When rhombohedral VSn<sub>2</sub>S<sub>6</sub> in R-3 is calculated with rVV10, the elastic constant C33 is 35.75 GPa, the elastic constant C44 is 10.49 GPa and the Poisson's ratio (Hill average) is 0.285.
When MgIrSn in P4/nmm is calculated with hybrid DFT (HSE06), the elastic constant C33 is 170.7 GPa, the elastic constant C44 is 14.84 GPa and the Poisson's ratio (Hill average) is 0.325.
We ran hybrid DFT (HSE06) on tetragonal WPd<sub>2</sub>Ag in P4/mmm and found that its elastic constant C33 is 220.2 GPa, its elastic constant C44 is 81.64 GPa and its Poisson's ratio (Hill average) is 0.320.
When hexagonal Nb<sub>2</sub>CSi in P6<sub>3</sub>/mmc is calculated with DFT-PBEsol, the elastic constant C33 is 334.4 GPa, the elastic constant C44 is 198.6 GPa, the Poisson's ratio (Hill average) is 0.274, the longitudinal speed of sound in a polycrystal is 7.423 km/s, the transverse speed of sound in a polycrystal is 4.143 km/s and the elastic Debye temperature is 574.8 K.
When tetragonal Ca<sub>8</sub>Y in I4/mmm is calculated with DFT-PBEsol, the elastic constant C33 is 24.81 GPa, the elastic constant C44 is 14.25 GPa, the Poisson's ratio (Hill average) is 0.310, the longitudinal speed of sound in a polycrystal is 4.024 km/s, the transverse speed of sound in a polycrystal is 2.112 km/s and the elastic Debye temperature is 206.8 K.
We ran DFT-PBEsol on tetragonal HfMoN in P4/nmm and found that its elastic constant C33 is 503.4 GPa, its elastic constant C44 is 123.5 GPa, its Poisson's ratio (Hill average) is 0.260, its longitudinal speed of sound in a polycrystal is 6.234 km/s, its transverse speed of sound in a polycrystal is 3.551 km/s and its elastic Debye temperature is 500.9 K.
We ran DFT (r2SCAN) on tetragonal BaSrSnGeN<sub>4</sub> in I-4 and found that its elastic constant C33 is 96.07 GPa, its elastic constant C44 is 53.57 GPa, its energy of mixing from BaSrSn2N4 and BaSrGe2N4 in the I-4 structure is 17.75 meV/atom, its Poisson's ratio (Hill average) is 0.318, its longitudinal speed of sound in a polycrystal is 5.147 km/s and its transverse speed of sound in a polycrystal is 2.659 km/s.
When Cr2MoVN4 in P-6m2 is calculated with DFT-PBEsol, the elastic constant C33 is 850.5 GPa, the elastic constant C44 is 270.5 GPa, the Poisson's ratio (Hill average) is 0.216, the longitudinal speed of sound in a polycrystal is 9.791 km/s, the transverse speed of sound in a polycrystal is 5.891 km/s and the elastic Debye temperature is 949.6 K.
We ran DFT-PBEsol on rhombohedral Mg<sub>2</sub>Rh<sub>3</sub>Ge<sub>2</sub> in R-3m and found that its elastic constant C33 is 152.6 GPa, its elastic constant C44 is 57.45 GPa, its Poisson's ratio (Hill average) is 0.307, its longitudinal speed of sound in a polycrystal is 5.139 km/s, its transverse speed of sound in a polycrystal is 2.713 km/s and its elastic Debye temperature is 361.7 K.
We ran DFT-PBEsol on tetragonal HfPd<sub>5</sub>Cu<sub>2</sub> in I4/mmm and found that its elastic constant C33 is 229.3 GPa, its elastic constant C44 is 115.4 GPa, its Poisson's ratio (Hill average) is 0.328, its longitudinal speed of sound in a polycrystal is 4.909 km/s, its transverse speed of sound in a polycrystal is 2.485 km/s and its elastic Debye temperature is 342.0 K.
We ran DFT-PBEsol on tetragonal Ag<sub>9</sub>Cu in P4/mmm and found that its elastic constant C33 is 148.9 GPa, its elastic constant C44 is 54.50 GPa, its Poisson's ratio (Hill average) is 0.358, its longitudinal speed of sound in a polycrystal is 4.046 km/s, its transverse speed of sound in a polycrystal is 1.903 km/s and its elastic Debye temperature is 252.4 K.
We ran DFT-PBEsol on rhombohedral Pb<sub>6</sub>SnS<sub>7</sub> in R-3 and found that its elastic constant C33 is 85.96 GPa, its elastic constant C44 is 51.11 GPa and its Poisson's ratio (Hill average) is 0.269.
We ran DFT (LDA) on hexagonal Mo<sub>4</sub>Co<sub>3</sub> in P6/mmm and found that its elastic constant C33 is 637.2 GPa, its elastic constant C44 is 116.0 GPa and its Poisson's ratio (Hill average) is 0.314.
We ran DFT-PBEsol on hexagonal TiMo<sub>7</sub>N<sub>8</sub> in P-6m2 and found that its elastic constant C33 is 781.0 GPa, its elastic constant C44 is 239.2 GPa and its Poisson's ratio (Hill average) is 0.241.
We ran DFT-PBEsol on CsRbCd2Sb2 in P4mm and found that its elastic constant C33 is 25.19 GPa, its elastic constant C44 is 6.76 GPa, its Poisson's ratio (Hill average) is 0.274, its longitudinal speed of sound in a polycrystal is 2.469 km/s, its transverse speed of sound in a polycrystal is 1.378 km/s and its elastic Debye temperature is 140.4 K.
When WRu5 in P-62m is calculated with DFT-PBEsol, the elastic constant C33 is 692.3 GPa, the elastic constant C44 is 199.6 GPa, the Poisson's ratio (Hill average) is 0.251, the longitudinal speed of sound in a polycrystal is 6.658 km/s, the transverse speed of sound in a polycrystal is 3.840 km/s and the elastic Debye temperature is 530.5 K.
When rhombohedral YAgAl<sub>4</sub>Ge<sub>2</sub> in R-3m is calculated with DFT-PBEsol, the elastic constant C33 is 147.5 GPa, the elastic constant C44 is 46.96 GPa, the Poisson's ratio (Hill average) is 0.272, the longitudinal speed of sound in a polycrystal is 5.506 km/s, the transverse speed of sound in a polycrystal is 3.084 km/s and the elastic Debye temperature is 379.3 K.
When InGa4As2Sb3 in R3m is calculated with DFT-PBEsol, the elastic constant C33 is 110.9 GPa, the elastic constant C44 is 27.73 GPa, the Poisson's ratio (Hill average) is 0.263, the Vickers hardness (empirical estimate) is 4.675 GPa, the longitudinal speed of sound in a polycrystal is 4.172 km/s and the transverse speed of sound in a polycrystal is 2.366 km/s.
We ran DFT (LDA) on Li2TlAsSe4 in I-42m and found that its elastic constant C33 is 37.13 GPa, its elastic constant C44 is 4.74 GPa, its highest zone-centre vibration of the computed cell is 364.2 cm⁻¹, its Poisson's ratio (Hill average) is 0.372, its longitudinal speed of sound in a polycrystal is 2.892 km/s and its transverse speed of sound in a polycrystal is 1.306 km/s.
When tetragonal Zr<sub>2</sub>TiSi<sub>2</sub> in P4/mbm is calculated with DFT-PBEsol, the elastic constant C33 is 218.5 GPa, the elastic constant C44 is 128.1 GPa, the Poisson's ratio (Hill average) is 0.225, the longitudinal speed of sound in a polycrystal is 7.107 km/s, the transverse speed of sound in a polycrystal is 4.233 km/s and the elastic Debye temperature is 540.0 K.
When rhombohedral Co<sub>2</sub>Cu<sub>2</sub>Al in R-3m is calculated with DFT (r2SCAN), the elastic constant C33 is 369.5 GPa, the elastic constant C44 is 68.88 GPa, the Poisson's ratio (Hill average) is 0.303, the longitudinal speed of sound in a polycrystal is 6.108 km/s, the transverse speed of sound in a polycrystal is 3.249 km/s and the elastic Debye temperature is 482.2 K.
We ran DFT-PBEsol on tetragonal Ti<sub>2</sub>Ni<sub>2</sub>Al in P4/mbm and found that its elastic constant C33 is 237.2 GPa, its elastic constant C44 is 79.52 GPa, its Poisson's ratio (Hill average) is 0.304, its longitudinal speed of sound in a polycrystal is 6.657 km/s, its transverse speed of sound in a polycrystal is 3.529 km/s and its elastic Debye temperature is 492.0 K.
We ran DFT-PBEsol on tetragonal Pt<sub>8</sub>Sb in I4/mmm and found that its elastic constant C33 is 305.4 GPa, its elastic constant C44 is 72.31 GPa, its Poisson's ratio (Hill average) is 0.400, its longitudinal speed of sound in a polycrystal is 4.058 km/s, its transverse speed of sound in a polycrystal is 1.658 km/s and its elastic Debye temperature is 223.9 K.
We ran DFT-PBEsol on tetragonal Ca<sub>2</sub>LaZn<sub>3</sub> in P4/mmm and found that its elastic constant C33 is 63.88 GPa, its elastic constant C44 is 31.59 GPa, its Poisson's ratio (Hill average) is 0.247, its longitudinal speed of sound in a polycrystal is 3.923 km/s, its transverse speed of sound in a polycrystal is 2.275 km/s and its elastic Debye temperature is 260.1 K.
We ran DFT-PBEsol on hexagonal Ni<sub>3</sub>In<sub>2</sub> in P6<sub>3</sub>/mmc and found that its elastic constant C33 is 227.3 GPa, its elastic constant C44 is 46.98 GPa, its Poisson's ratio (Hill average) is 0.294, its longitudinal speed of sound in a polycrystal is 4.745 km/s, its transverse speed of sound in a polycrystal is 2.563 km/s and its elastic Debye temperature is 346.6 K.
When hexagonal Nb<sub>4</sub>InB<sub>2</sub>P in P-6m2 is calculated with DFT-PBEsol, the elastic constant C33 is 311.6 GPa, the elastic constant C44 is 144.2 GPa, the Poisson's ratio (Hill average) is 0.246, the longitudinal speed of sound in a polycrystal is 6.606 km/s, the transverse speed of sound in a polycrystal is 3.835 km/s and the elastic Debye temperature is 513.2 K.
When hexagonal Zr<sub>5</sub>AgSn<sub>3</sub> in P6<sub>3</sub>/mcm is calculated with hybrid DFT (HSE06), the elastic constant C33 is 220.8 GPa, the elastic constant C44 is 49.89 GPa and the Poisson's ratio (Hill average) is 0.279.
When tetragonal La<sub>4</sub>PSe<sub>3</sub> in I4/mmm is calculated with DFT-PBEsol, the elastic constant C33 is 191.3 GPa, the elastic constant C44 is 22.70 GPa, the Poisson's ratio (Hill average) is 0.279, the longitudinal speed of sound in a polycrystal is 4.582 km/s, the transverse speed of sound in a polycrystal is 2.537 km/s and the elastic Debye temperature is 280.2 K.
When tetragonal Zr<sub>2</sub>Nb<sub>2</sub>CN in P4mm is calculated with DFT-PBEsol, the elastic constant C33 is 301.5 GPa, the elastic constant C44 is 63.41 GPa and the Poisson's ratio (Hill average) is 0.308.
We ran DFT-PBEsol on trigonal TiNbNi<sub>2</sub>Zn<sub>2</sub> in P-3m1 and found that its elastic constant C33 is 315.3 GPa, its elastic constant C44 is 54.68 GPa, its Poisson's ratio (Hill average) is 0.305, its longitudinal speed of sound in a polycrystal is 5.791 km/s, its transverse speed of sound in a polycrystal is 3.069 km/s and its elastic Debye temperature is 432.8 K.
We ran DFT-PBEsol on trigonal Ni<sub>2</sub>Ag<sub>2</sub>In<sub>5</sub>Bi in P3m1 and found that its elastic constant C33 is 80.68 GPa, its elastic constant C44 is 12.45 GPa, its Poisson's ratio (Hill average) is 0.401, its longitudinal speed of sound in a polycrystal is 3.229 km/s, its transverse speed of sound in a polycrystal is 1.313 km/s and its elastic Debye temperature is 161.3 K.
We ran DFT-PBEsol on trigonal La<sub>2</sub>Pt<sub>3</sub>NiIn<sub>2</sub> in P3m1 and found that its elastic constant C33 is 118.2 GPa, its elastic constant C44 is 39.41 GPa, its Poisson's ratio (Hill average) is 0.339, its longitudinal speed of sound in a polycrystal is 3.584 km/s, its transverse speed of sound in a polycrystal is 1.770 km/s and its elastic Debye temperature is 214.9 K.